DFT results

PET-OMAD-S (machine-learned potential) gives HgIn [R-3m] ((0001) plane strained biaxially by -1.2%) a strain energy of 0.922 meV per atom and an average in-plane stress (tensile positive) of -0.553 GPa.
DFT (PBEsol) predicts that MnS<sub>2</sub> [Pnma] ((001) plane strained biaxially by -0.8%) has an a-axis length of 11.36 Å, a unit-cell parameter b of 3.236 Å, a length of lattice vector c of 5.060 Å, a crystal density of 4.254 g/cm3, a ⟨d<sub>NN</sub>⟩ of 2.238 Å and a shortest bond length from S to its first coordination sphere of 2.210 Å. Measurements on unstrained MnS2 (cubic, Pa-3) find a density of 3.463 g/cm³.
MACE-MPA-0 (machine-learned potential) predicts that rock-salt GeSe [Fm-3m] (remark: doubtful: it includes the strain energy of another functional's geometry) has an enthalpy of formation of -0.22 eV atom⁻¹. Experiment gives GeSe (Pnma) a formation enthalpy of -50.3 kJ/mol (298.15 K).
DFT (PBEsol) gives HfWO<sub>5</sub> [Pmn2<sub>1</sub>] (ε = -1.5% along [100], all other strain components zero) (remark: doubtful) a harmonic mean of the directional hole effective masses of 1.540 m0.
PBEsol0 gives SrPbTi<sub>2</sub>O<sub>6</sub> [I4mm] a computed E<sub>g</sub>^dir of 4.290 eV.
DFT (PBE) gives NiAs-type FeTe a crystal density of 8.201 g/cm3, a ⟨d<sub>NN</sub>⟩ of 2.612 Å, an a-axis length of 4.115 Å, a length of lattice vector c of 5.065 Å and an average distance from the Te site to its 6 nearest neighbors of 2.692 Å. Experiment gives it a = 3.808, c = 5.662 Å (NiAs type). Experiment gives FeTe (P4/nmm) a density of 6.8 g/cm³.
SevenNet-l3i5 (machine-learned potential) predicts that SrMg2N2 [P4mm] has a bulk elastic modulus of 68 GPa.
LDA (VWN) predicts that ordered Mg<sub>0.5</sub>Zn<sub>0.5</sub>O [P3m1] has a computed band-gap energy of 1.75 eV. Experimentally, Mg0.5Zn0.5O (alloy) has a band gap of 4.5 eV (film, metastable solid solution).
DFT (PBEsol) gives Pt3Cu3Al2 [R-3m] a N(E) within ~0.2 eV of E<sub>F</sub> of 0.301 states/eV per atom.
DFT (PBEsol) gives ordered RuGe<sub>0.5</sub>Si<sub>0.5</sub> [P2<sub>1</sub>] ((001) plane strained biaxially by +0.5%) (remark: without LO-TO splitting) a highest optical phonon frequency at Γ of 424 cm⁻¹.
MACE-MPA-0 (machine-learned potential) predicts that PbHg<sub>5</sub>SeTe<sub>5</sub> [P3m1] (remark: without LO-TO splitting) has a highest optical phonon frequency at Γ of 138 cm⁻¹.
DFT (PBEsol) gives karrooite (MgTi2O5) [Cmcm] (remark: doubtful) an effective mass of electrons of 1.77 m0.
DFT (PBE) gives beta-Si<sub>3</sub>N<sub>4</sub> [P6<sub>3</sub>/m] (uniaxial [1-100] strain of +1.2%) an effective mass of electrons of 0.51 m0. Measurements on Si3N4 (amorphous) find an electron mass of 0.5 m_e (film, approximate value).
r2SCAN meta-GGA gives CuRh<sub>2</sub>Se<sub>4</sub> [Fd-3m] ((001) plane strained biaxially by +0.8%) a mean atomic volume of 19.7 Å³ per atom.
PET-OMat-S (machine-learned potential) predicts that SrAl2Ag [P4/mmm] has an enthalpy of formation of -0.08 eV atom⁻¹.
MACE-MPA-0 (machine-learned potential) gives CrMoCN [Cm] a mean atomic volume of 9.4 Å³ per atom.
DFT (PBE) gives MnFeGe2 [P21] (-1.6% uniaxial strain along [100]) an a-axis length of 4.634 Å, a unit-cell parameter b of 4.734 Å, a length of lattice vector c of 4.733 Å, a crystal density of 8.190 g/cm3, a ⟨d<sub>NN</sub>⟩ of 2.385 Å and a shortest bond length from Mn to its first coordination sphere of 2.407 Å.
DFT-LDA predicts that a 2D form of Al<sub>2</sub>InGaTeSe<sub>3</sub> (under an in-plane biaxial strain of +1%) (remark: doubtful) has a CBM depth below vacuum of 4.22 eV.
DFT (PBEsol) predicts that Cu<sub>2</sub>Sc<sub>2</sub>S<sub>3</sub>Se [C2] (uniaxial [100] strain of -3%) has a strain energy of 1.739 meV per atom.
DFT (PBEsol) predicts that TiCrB3 [Cmcm] (on the lattice of TiMoB3) has a ⟨d<sub>NN</sub>⟩ of 1.978 Å and an average distance from the Cr site to its 12 nearest neighbors of 2.365 Å.
DFT (PBE) predicts that PtPd<sub>2</sub>Ni<sub>3</sub>Si<sub>3</sub> [Amm2] ((010) plane strained biaxially by +1.6%) has a longest Si bond length in the first coordination shell of 2.650 Å and a lattice strain perpendicular to the (010) planes of -1.901 %.
DFT (PBE) gives ordered Mg<sub>0.4</sub>Zn<sub>0.6</sub>S [R3m] an a-axis length of 3.919 Å, a length of lattice vector c of 48.15 Å, a crystal density of 3.152 g/cm3 and a ⟨d<sub>NN</sub>⟩ of 2.378 Å.
DFT (PBEsol) predicts that ordered Sn<sub>0.5</sub>Si<sub>0.5</sub>O<sub>2</sub> [P2<sub>1</sub>] (remark: doubtful: it includes the strain energy of another functional's geometry) has an enthalpy of formation of -2.06 eV atom⁻¹.
DFT (PBE) predicts that MoAs [I4<sub>1</sub>md] has a mean atomic volume of 16.6 Å³ per atom.